| formula | system | theory | remark | electronic energy of the septet relative to the quintet [eV] |
|---|---|---|---|---|
| gaseous Mn(EtCp)(OH)⁻ | quintet, anion of: (ethylcyclopentadienyl)(hydroxo)manganese | ωB97M-V//ωB97X-D3(BJ) | spin-contaminated | 0.41 |